DFT results

crystal & case & method & shortest In-Mo distance from the solute [Å] & net atomic charge of the In solute (Bader) [e] & Voronoi atomic volume of segregated In [Å3] \\
\hline
In at the Σ7 (321)[-111] symmetric tilt grain boundary in bcc Mo & most stable site, one solute atom per 0.93 nm² & DFT (r2SCAN) & 2.79 & -0.01 & 19.6 \\